r2SCAN+rVV10 predicts that monoclinic PdRhTe4 (P2/m) has an E_exf per unit area of 42.7 meV Å⁻², an exfoliation energy of 198 meV/atom, a monolayer density of states at the Fermi level of 0.34 per eV per atom, a work function of the layer of 5.11 eV and a single-layer thickness (outermost atoms, center to center) of 2.99 Å.

HSE06 gives an antimony-for-tin substitution in tetragonal Ta2RuPtSn2 (I-42d) (remark: further charges may be stable) an E(0/+) - E_VBM of 1.44 eV and an E_CBM - E(0/+) of 0.00 eV.